HSE06 (relaxed in HSE06) gives F_O in a-In₂O₃ (at E_F = E_CBM, against ½F₂ and ½O₂) (remark: a learned potential made the glass; not checked against measurements; the sites that gave a value needn't be typical; some sites trap no further electrons; some of its traps are shallow in r2SCAN, and may ionise in a larger cell) a standard deviation over sites of the formation energy (charge -1) of 0.78 eV.
rev-vdW-DF2 gives surface-bound NO on (001)-oriented, Mo/N-terminated beta-phase Mo₂N a zero-point energy change on adsorption of 0.06 eV, a net Bader charge on the adsorbate of -1.28 e, a work function change on adsorption (one adsorbate per 1.08 nm²) of 0.27 eV and a highest harmonic wavenumber of the adsorbate of 791 cm-1.
rev-vdW-DF2 predicts that the N₂H₄ adsorbate on Rh(111) precovered with acetylacetonate (acac) at an areal density of 1.3 nm⁻² (1.57 nm² cell, acac: acetylacetonate) has a net Bader charge on the adsorbate of 0.32 e, a work function change on adsorption of -0.64 eV and a highest harmonic wavenumber of the adsorbate of 3396 cm-1.
ωB97M-V//ωB97X-D3(BJ) predicts that dissociative electron capture by gaseous SiCl(NH₂) to form the SiCl⁻ anion and neutral NH₂ (remark: not checked against measurements) has a thermochemical threshold energy at 0 K of 3.46 eV.
transition-state theory on HSE06-D3(BJ)//r²SCAN+rVV10 predicts that the reaction O-[C4H12NSi]* + AlMe3 → O-AlMe2* + [C4H12NSi]Me (AlMe3 = trimethylaluminium) at a full inhibitor layer of bis(dimethylamino)dimethylsilane (bound by SiMe2(NMe2)2 + H* → SiC4H12N* + C2H7N; 1.8 per nm²) on amorphous Al2O3 with 7.2 OH per nm² (1.11 nm² cell, gas at 10 Pa) (remark: not checked against measurements; from a constrained structure, not a true saddle; one patch of a glass that a learned potential made; the slab has a lower form; with estimated vibrations) has a log10 of the rate constant of the reaction from the adsorbed state in s⁻¹ (250 °C) of -6.4.
RPBE ΔSCF on r²SCAN+rVV10 geometries predicts that an N atom (bonded to 2 C and Hf) of intact adsorbed HfCp(NMe2)3 on bare C54-phase TiSi₂(001) (surface concentration Γ = 0.64 nm⁻²) (remark: its lab check passed, but had no case like this; the thin slab distorts; the surface is metastable, as it has a lower form; partly dissociated, with a bond stretched by over 18%; the hole is probably overscreened in this small cell; a charge-transfer final state, so the main line may lie higher) has a core-level N 1s binding energy (from the Fermi level, calibrated to one measured line) of 398.07 eV.
HSE06 on r²SCAN geometries gives an O atom (bonded to 2 In and 2 Ga at 1.95 to 2.29 Å) in amorphous oxide with a metal composition of In:Ga:Zn = 1:4:1 (pristine structure from quench run 2) (remark: such values missed their lab check; a learned potential made the glass) a quadrupole coupling C_Q of ¹⁷O of -2.49 MHz.
r²SCAN+rVV10 predicts that one adsorbed Ir atom on an Cu(100) substrate (remark: this method missed its lab check on barriers) has a hopping diffusion barrier in the easiest direction of 1.122 eV and a barrier for exchange with a surface atom of 0.699 eV.
HISS predicts that Hg substituting for Si (HgSi) in alpha-quartz silicon dioxide (space group P3₂21, trigonal) (N↑ − N↓ equivalent to 1 μB at q = +1 and 0 μB at q = 0) (remark: it has rearranged away from the named sites; the same atoms are lower as another defect; such values missed their lab check) has a relaxation energy (charge +1, from the geometry of charge 0) of 1.12 eV, a Huang Rhys factor (charge +1, from the geometry of charge 0) of 35, an effective phonon energy (charge +1, along the +1/0 configuration coordinate) of 24 meV, a relaxation energy (charge 0, from the geometry of charge +1) of 1.29 eV, a Huang Rhys factor (charge 0, from the geometry of charge +1) of 36 and an effective phonon energy (charge 0, along the +1/0 configuration coordinate) of 29 meV.
r2SCAN meta-GGA predicts that an extra Bi atom in amorphous SiO2 (charge 0, mean over cells' lowest sites) (remark: a learned potential made the glass) has a Bader charge of Bi of 0.12 e and a net spin moment of 3 μB.
RPBE//r²SCAN+rVV10 predicts that the removal of one surface atom as ZnF2(g) on structurally rearranged OH-functionalized amorphous InGaZnO₄ surface following OH-to-F ligand exchange at 1.7 nm⁻² (simulation cell with a 1.16 nm² cross-section parallel to the surface) (remark: not checked against measurements; an upper bound; one patch of a glass that a learned potential made) has a removal energy (at the easiest site found, with any ligands taken from the surface) of 3.37 eV.
harmonic transition-state theory on optB88-vdW//rev-vdW-DF2 gives the reaction CH3C(CH3)NC(CH3)N* → CH3C(CH2)NC(CH3)N* + H* on Al/Ni-terminated NiAl(110) (remark: the same calculation in rev-vdW-DF2 missed its lab check on barriers) a log10 of the forward rate constant in s⁻¹ (200 °C) of 7.1, a log10 of the forward rate constant in s⁻¹ (300 °C) of 8.1, a log10 of the forward rate constant in s⁻¹ (400 °C) of 8.8 and a log10 of the backward rate constant in s⁻¹ (300 °C, per site at unit coverages) of 6.7.
HSE06 hybrid DFT gives the H-Ge pair (Hᵢ–Ge_Si) in β-trisilicon tetranitride (charge 0, spin 1/2, about Cs symmetry, nucleus: Si with 4 N at 1.71 to 1.74 Å, 2.91 Å from the atom with the most spin, mean of 2 alike) (remark: this charge is never the stable one; the isotropic part lacks core polarization) a principal ²⁹Si hyperfine value (smallest in size) of 3.87 MHz, a principal ²⁹Si hyperfine value (middle in size) of 5.07 MHz and a principal ²⁹Si hyperfine value (largest in size) of 5.48 MHz.
harmonic transition-state theory on r²SCAN+rVV10//rev-vdW-DF2 gives the reaction CH2C(C)C(CH3)CO* → CHC(C)C(CH3)CO* + H* on Ru(10-15) (remark: the same calculation in rev-vdW-DF2 missed its lab check on barriers; the barrier may be far too high, as the path may not begin at the reactant's lowest pose) a log10 of the forward rate constant in s⁻¹ (200 °C) of 4.4, a log10 of the forward rate constant in s⁻¹ (300 °C) of 6.1, a log10 of the forward rate constant in s⁻¹ (400 °C) of 7.3 and a log10 of the backward rate constant in s⁻¹ (300 °C, per site at unit coverages) of 6.1.
r2SCAN meta-GGA predicts that an O atom (bonded to 3 In and 1 Zn; 3.89 Å from the defect) at interstitial H (charge +1; as a hydroxyl; nearest metals Zn at 2.2 Å, In at 2.5 Å, In at 2.6 Å, In at 2.7 Å and In at 2.9 Å) in amorphous oxide with a metal composition of In:Ga:Zn = 10:1:1 (remark: not checked against measurements; a learned potential made the glass; without the cell's charged background, about 0.2 eV higher per unit of positive charge; with the core hole its sign may differ) has an initial-state O 1s binding-energy shift (relative to its element's mean in the defect-free film) of 0.50 eV and an initial-state O 1s binding-energy shift (relative to the same atom without the defect) of 0.34 eV.
r²SCAN with a full core hole predicts that an O atom (neighbours Ga at 1.89 Å (which has 5 O), In at 2.11 Å (6 O), In at 2.15 Å (6 O)) in amorphous ternary oxide containing indium and gallium in a mole ratio of 3 to 1 (defect-free, melt-quenched sample 1, broadened by 1 eV, energy scale aligned to the experimental peak of ZnO) (remark: such values missed their lab check; a learned potential made the glass) has an onset of the O K-edge absorption (where the cross-section reaches 0.25 Mb) of 531.66 eV, a centroid of the O K-edge absorption (over 528 to 548 eV) of 538.44 eV, a peak energy of the O K-edge absorption (1st of 2 peaks) of 534.1 eV and a peak energy of the O K-edge absorption (2nd of 2 peaks) of 537.8 eV.
harmonic transition-state theory on rev-vdW-DF2 gives SiCl₂OH* → SiClOH* + Cl* on the Si-terminated tetragonal MoSi₂(112) surface (remark: this method missed its lab check on barriers; the saddle has no imaginary mode on a rigid slab) a log10 of the forward rate constant in s⁻¹ (200 °C) of 11.1, a log10 of the forward rate constant in s⁻¹ (300 °C) of 11.4, a log10 of the forward rate constant in s⁻¹ (400 °C) of 11.6 and a log10 of the backward rate constant in s⁻¹ (300 °C, per site at unit coverages) of 8.7.
HSE06-D3(BJ)//r²SCAN+rVV10 gives the reaction O-H* + Ru(C6H6)(chd) → O-Ru(chd)(C6H6·H)* (Ru(C6H6)(chd) = (benzene)(1,3-cyclohexadiene)ruthenium) on non-crystalline TiO₂ with 4.1 surface OH groups per square nanometer (cell footprint 1.46 nm²) (remark: not checked against measurements; one patch of a glass that a learned potential made) a reaction energy (from the separated reactants to the adsorbed products, with the surface annealed) of -1.00 eV.
LAK on r²SCAN geometries gives a Zn atom (bonded to 5 O; 2.98 Å from the defect) at interstitial H (charge -1; as H on metal; nearest metals In at 1.9 Å, Zn at 1.9 Å, Zn at 3.0 Å, In at 3.1 Å and In at 3.3 Å) in amorphous In-Ga-Zn oxide (In:Ga:Zn = 5:1:6) (remark: such values missed their lab check; a learned potential made the glass; usually not the lowest form at this charge; the sign means little, as η is near 1) a quadrupole coupling C_Q of ⁶⁷Zn of -19.7 MHz.
r2SCAN meta-GGA predicts that polar orthorhombic (Pca21) Hf0.5Zr0.5O2 with Si on 6.25% of the cation sites (clamped to the polar phase's (001) plane at 0% biaxial strain, in its own lowest orientation, one quasi-random Hf15Zr15Si2O64 cell) (remark: not checked against measurements; the monoclinic phase is strongly distorted) has an energy relative to the monoclinic film of 35.5 meV per formula unit.
r2SCAN meta-GGA gives V_O containing one H in a-Ga₂O₃ (charge -1, H coordinated by 2 Ga (1.67 Å, 1.89 Å), nearest-neighbour O of H at 2.44 Å) (remark: a learned potential made the glass; this method's wavenumbers just missed their lab check) a highest harmonic wavenumber of H of 1513 cm-1 and a Bader charge of H of -0.49 e.
LAK on r²SCAN geometries predicts that a Zn atom (bonded to 4 O at 1.91 to 2.06 Å) in amorphous oxide with a metal composition of In:Ga:Zn = 1:1:4 (pristine structure from quench run 2) (remark: such values missed their lab check; a learned potential made the glass) has a quadrupole coupling C_Q of ⁶⁷Zn of 23.4 MHz.
rev-vdW-DF2 gives the reaction AlCpCl* → AlCl* + (Cp)* on Al-terminated Al3Ti(110) (remark: this method missed its lab check) an activation barrier from the adsorbed reactant of 0.61 eV.
transition-state theory on HSE06-D3(BJ)//r²SCAN+rVV10 predicts that the reaction C4H12NSi* + H2O → C4H13NOSi + H* at a full inhibitor layer of bis(dimethylamino)dimethylsilane (bound by SiMe2(NMe2)2 + H* → SiC4H12N* + C2H7N; 3.1 per nm²) on non-crystalline Ta₂O₅ with 4.7 surface OH groups per square nanometer (surface cell area 1.27 nm², p = 10 Pa) (remark: r2SCAN+rVV10 missed its lab check on layers' densities and losses; a higher saddle may lie on the way; one patch of a glass that a learned potential made; the slab has a lower form; with estimated vibrations) has a log10 of the rate constant of the reaction from the adsorbed state in s⁻¹ (250 °C) of -4.4.